We ran AFQMC on wurtzite magnesium sulfide and found that its cohesive energy is 4.001 eV/atom. In the lab, MgS (Fm-3m) shows a cohesive energy of 4 eV per atom (from formation heats).